crystal; symmetry; case; theory; remark; result
LiCuAl2Se4; I-4; -; r²SCAN; -; electron effective mass 0.20 electron masses
Ba2Pt2InSnGe4; P4mm; 1 + 1 superlattice; DFT-LDA; -; density of states within about 0.4 eV of the Fermi level 0.344 states/eV per atom
MgSnN2; Cm; -; HSE; -; "lattice constant a 11.26 Å; lattice constant b 3.392 Å; lattice constant c 5.912 Å; density 5.112 g/cm³; mean distance to the nearest neighbour 2.044 Å; β of the conventional cell 100.1 °"
Pt4CoNi; P4/mmm; 1:1 superlattice; DFT-LDA; doubtful; "magnetocrystalline anisotropy (positive for an easy axis) 0.072 meV/atom; magnetocrystalline anisotropy per volume (positive for an easy axis) 0.867 MJ/m³"